DFT results

Sr on Zr's site next to a vacancy of O in monoclinic ZrO2 in P21/c (charge +1, spin 1/2, on the O site with 3 Zr at a mean 2.09 Å, about C1 symmetry, nucleus: O with 3 Zr at 2.04 to 2.11 Å, 2.7 Å from the atom with the most spin) was studied in r2SCAN on HSE06 geometries (remark: this charge is never the stable one), where its quadrupole coupling eQVzz/h of ¹⁷O equals -0.67 MHz and its net spin on the atom (in its Voronoi cell) equals 0.025 electrons. An Y atom occupying a Hf lattice site complexed with a Zr atom occupying a Hf lattice site (Y_Hf–Zr_Hf) in monoclinic HfO2 (charge 0, spin 1/2, about C1 symmetry, nucleus: O with 2 Hf at 2.14 to 2.16 Å and 1 Y at 2.37 Å, with the most spin) was studied in r2SCAN on HSE06 geometries, where its quadrupole coupling eQVzz/h of ¹⁷O equals -11.3 MHz and its net spin on the atom (in its Voronoi cell) equals 0.642 electrons. Within r2SCAN on HSE06 geometries, a Hf atom occupying an Al lattice site complexed with a Hf atom occupying an Al lattice site (Hf_Al–Hf_Al) in alpha-Al2O3 (charge +1, spin 1/2, about D3 symmetry, nucleus: O with 4 Al at 1.87 to 1.98 Å, 3.59 Å from the atom with the most spin, mean of 3 alike) is found to have a quadrupole coupling eQVzz/h of ¹⁷O of 2.23 MHz and a net spin on the atom (in its Voronoi cell) of 0.000 electrons.